Computed values

When Ti on Mg's site next to a vacancy of O in MgO in Fm-3m (charge -1, spin 3/2, about C4v symmetry, nucleus: O with 5 Mg at 2.07 to 2.09 Å and 1 Ti at 2.36 Å, 2.36 Å from the atom with the most spin) is calculated with HSE06, the smallest-magnitude principal value of the ¹⁷O hyperfine tensor is 0.43 MHz, the ¹⁷O A-tensor eigenvalue of intermediate magnitude is 0.43 MHz, the largest-magnitude principal value of the ¹⁷O hyperfine tensor is 0.88 MHz and the core contribution to the ¹⁷O Fermi contact term is 0.07 MHz.
We ran ωB97M-V/SMD//B3LYP-D4 on aqueous etching of the Si-P bond in a SiH₂(OH)-PH₂ cluster modelling P-doped silicon by anionic NH₂O⁻ (3 extra explicit H2O, [etchant] = 1 M, associative pathway) (remark: this method missed its lab check) and found that its Gibbs energy of activation at 25 °C taken as the largest increase from the reactants or any preceding minimum is 33.7 kJ/mol and its per-bond log10 TST rate (rate in s⁻¹) for 1 M etchant at T = 25 °C is 6.9.
We ran HSE06 on a normal Si-Si bond with an extra H atom near the interface of SiO₂ on the (001) face of relaxed Si₀.₅Ge₀.₅ (at a depth of 0.7 Å in the Si₀.₅Ge₀.₅ from interface 2) (remark: one site in one model; the passivant doesn't stay bonded at the defect; not checked against measurements) and found that its H removal energy referenced to the free atom at EF = Ev + Eg of Si₀.₅Ge₀.₅ (positive if bound) is 1.57 eV.
When a Ga atom (bonded to 5 O; 3.90 Å from the defect) at an O vacancy holding two H (charge 0; as two H on metals; the missing O was bonded to 3 Ga; nearest metals Ga at 1.9 Å, Ga at 2.0 Å, Ga at 2.1 Å, Ga at 3.7 Å and Ga at 3.9 Å) in amorphous In-Ga mixed oxide with a molar In-to-Ga ratio of 1:5 is calculated with LAK on r²SCAN geometries (remark: such values missed their lab check; a learned potential made the glass), the C_Q(⁷¹Ga) is -25.6 MHz.
When the gas-phase dissociation Hf(NHtBu)(OMe)3⁻ → Hf(OMe)3 + NHtBu⁻ is calculated with ωB97M-V//ωB97X-D3(BJ) (remark: not checked against measurements; the ion is at best metastable), the ΔE_diss(0 K) is 2.94 eV.
When an O atom (bonded to 1 In and 2 Ga; to 1 In and 1 Ga without the defect; 2.64 Å from the defect) at interstitial H (charge -1; as H on metal; nearest metals Ga at 1.5 Å, Ga at 2.5 Å, Ga at 3.0 Å, Ga at 3.1 Å and Ga at 3.3 Å) in amorphous In-Ga mixed oxide with a molar In-to-Ga ratio of 1:2 is calculated with r2SCAN (remark: such values missed their lab check; a learned potential made the glass; usually not the lowest form at this charge), the ¹⁷O NMR quadrupolar coupling parameter C_Q is 5.49 MHz and the asymmetry parameter η of the electric field gradient tensor is 0.23.
When the band of the C-H stretch of CH bonded to two C and Ir (the higher in wavenumber of 2 such; 4 modes per cell) at the reacting site after the step RuCp2 → Ru(C5H5)* + C5H5* on bare (111)-oriented Ir (1.0 nm² per periodic cell) is calculated with rev-vdW-DF2 (remark: such values missed their lab check in r2SCAN+rVV10; the product may have lower forms), the mean harmonic wavenumber weighted by IR intensity is 3095 cm⁻¹.
When substitutional I on the As site (I_As) in ordered AlSb₀.₇₅As₀.₂₅ in P4̄3m (atomically ordered alloy, growth limit most favourable to defect formation, iodine and arsenic chemical potentials of -1.06 and -1.22 eV, respectively, measured from the elements) is calculated with r²SCAN+rVV10 with HSE06 band edges (remark: not converged with the cell's size; not checked against measurements), the formation energy at the VBM for charge state +2 is 0.16 eV, the formation energy at the VBM for charge state +1 is 1.32 eV, the formation energy at the VBM for charge state 0 is 2.64 eV and the defect formation energy with EF halfway between the VBM and CBM is 1.58 eV.
We ran r2SCAN on an O atom (bonded to 2 Ga and 2 Zn; 2.30 Å from the defect) at an O vacancy with one H 2.9 Å away (charge -1; as H on metal; the missing O was bonded to 2 In, 1 Ga and 1 Zn; the metals nearest to the vacant site are Ga at 1.6 Å, In at 1.9 Å, Zn at 2.3 Å, In at 2.3 Å and Zn at 3.0 Å) in amorphous 2:1:1 indium-gallium-zinc oxide (remark: not checked against measurements; a learned potential made the glass; it may ionize in a larger cell; metals trap two of the electrons, and in HSE06 such forms are almost never as stable as charge +1; without the cell's charged background, about 0.2 eV higher per unit of positive charge; with the core hole its sign may differ) and found that its O 1s binding energy shift in the initial-state approximation, relative to the O mean in the pristine film is 0.50 eV and its initial-state ΔBE(O 1s) vs. the same atom without the defect is 0.12 eV.
We ran HSE06 on r²SCAN geometries on an O atom (bonded to 3 In and 1 Ga; to 2 In and 1 Ga without the defect; 2.12 Å from the defect) at an O vacancy (charge +2; the missing O was bonded to 4 In; nearest metals In at 2.1 Å, In at 2.2 Å, In at 2.2 Å, In at 2.2 Å and Ga at 3.4 Å) in amorphous In-Ga mixed oxide with a molar In-to-Ga ratio of 1:1 (remark: such values missed their lab check; a learned potential made the glass) and found that its ¹⁷O NMR quadrupolar coupling parameter C_Q is 3.44 MHz.
We ran harmonic transition-state theory on r²SCAN+rVV10//rev-vdW-DF2 on HCHO* dissociation to HCO* and H* on the PhEt-covered Ru(0001) surface (1.3 PhEt/nm²) (1.59 nm² cell, PhEt: ethylbenzene) (remark: the same calculation in rev-vdW-DF2 missed its lab check on clean surfaces' barriers; any barrier to entering the layer is left out) and found that its common logarithm of the reaction probability per surface collision from the gas phase at 300 °C, layer blocking not included is 0.0.
We ran binary-encounter-Bethe (BEB) theory on G0W0 levels//ωB97X-D3(BJ) on gaseous PMe (name: methylphosphorus) (remark: this method missed its lab check) and found that its peak total electron-impact ionisation cross-section is 7.24 Å².